DFT results

## ilmenite-type MnO<sub>3</sub>Sn
Boltzmann equation in r2SCAN+U results
κ<sub>C</sub>/(κ<sub>P</sub> + κ<sub>C</sub>) at T = 300 K (r2SCAN+U phonon BTE): 3.60 %
average frequency-normalised phonon broadening at 300 K at the r2SCAN+U level: 1.9 %